Simulation summary

[r²SCAN] disilicon dinitride oxide (Cmc21, orthorhombic), sinoite structure (c < b < a), shear system (100)[001], all other stresses zero: strain normal to the shear plane at 34.1% shear strain = -4.5 %, strain normal to the shear plane at 35% shear strain = -5.4 %
[r²SCAN] cadmium telluride (F-43m, cubic), sheared along [-1-12] on (111), cell otherwise free to relax (remark: past the first instability in r2SCAN): strain normal to the shear plane at 28% shear strain = 1.7 %, strain normal to the shear plane at 31.5% shear strain = 2.2 %, strain normal to the shear plane at 35% shear strain = 2.8 %, strain normal to the shear plane at 38.5% shear strain = 3.4 %, strain normal to the shear plane at 40.2% shear strain = 3.8 %, strain normal to the shear plane at 42% shear strain = 4.3 %
[r²SCAN] nickel disilicide (Fm-3m, cubic), fluorite structure, (001)[100] shear, other stress components relaxed: strain normal to the shear plane at 19.2% shear strain = 2.1 %, strain normal to the shear plane at 20.1% shear strain = 2.0 %, strain normal to the shear plane at 21% shear strain = 1.8 %, strain normal to the shear plane at 24.5% shear strain = 1.5 %, strain normal to the shear plane at 28% shear strain = 1.0 %, strain normal to the shear plane at 31.5% shear strain = 0.5 %
[r²SCAN] platinum dialuminide (Fm-3m, cubic), fluorite structure, (111)[1-10] shear, other stress components relaxed: strain normal to the shear plane at 1.4% shear strain = 0.0 %, strain normal to the shear plane at 3.5% shear strain = -0.1 %, strain normal to the shear plane at 7% shear strain = -0.6 %, strain normal to the shear plane at 8.8% shear strain = -1.1 %